First-principles data

reactant complex of the gas-phase reaction MoO2(acac)2 + C6H5OH → MoO2(OC6H5)(acac) + Hacac, singlet; second reactant: a molecular model of a phenolic hydroxyl; surface modeled: an oxidised carbon mask, or a resist; Hacac: acetylacetone (enol), acac: acetylacetonate
functional: ωB97X-D3(BJ)
H-O distance (bond that the reaction forms): 2.81 Å
H-O Mayer bond order (bond that the reaction forms): 0.00

reactant complex of the gas-phase protolysis Sc(acac)3 + CH3OH → Sc(CH3O)(acac)2 + Hacac, singlet; Hacac: acetylacetone (enol), acac: acetylacetonate
functional: ωB97X-D3(BJ)
H-O distance (bond that the reaction forms): 1.92 Å
H-O Mayer bond order (bond that the reaction forms): 0.04

intermediate of the gas-phase silylation Ir(acac)(cod) + SiH2Cl2 → Ir(SiHCl2)(cod) + Hacac, singlet, whose only reacting bonds are the old Ir-O and the new Ir-Si; Hacac: acetylacetone (enol), acac: acetylacetonate, cod: 1,5-cyclooctadiene
functional: ωB97X-D3(BJ)
H-O distance (bond that the reaction forms): 2.46 Å
H-O Mayer bond order (bond that the reaction forms): 0.00

transition state of the gas-phase reaction Hf(CH3CH(CH3)O)4 + SiH3NHSiH3 → Hf(CH3CH(CH3)O)3(N(SiH3)2) + CH3CH(CH3)OH, singlet path; second reactant: a molecular model of an imide bridge; surface modeled: silicon nitride
functional: ωB97X-D3(BJ)
H-O distance (forming bond): 1.15 Å
H-O Mayer bond order (forming bond): 0.55

reactant complex of the gas-phase reaction Mo(MeCp)(CO)(NO) + C6H5OH → MoH(OC6H5)(MeCp)(CO)(NO), singlet; second reactant: a molecular model of a phenolic hydroxyl; surface modeled: an oxidised carbon mask, or a resist
functional: ωB97X-D3(BJ)
H-O distance (bond that the reaction breaks): 0.97 Å
H-O Mayer bond order (bond that the reaction breaks): 0.95
Mo-H distance (bond that the reaction forms): 3.89 Å
Mo-H Mayer bond order (bond that the reaction forms): 0.00
Mo-O distance (bond that the reaction forms): 4.01 Å
Mo-O Mayer bond order (bond that the reaction forms): 0.00

gas-phase silylation Ni(dmap)2 + SiH2Cl2 → Ni(SiHCl2)(dmap) + Hdmap, Hdmap: 1-dimethylamino-2-propanol, dmap: 1-dimethylamino-2-propoxide
functional: ωB97X-D3(BJ)
H-O distance (new bond in the second product): 0.97 Å
H-O Mayer bond order (new bond in the second product): 0.96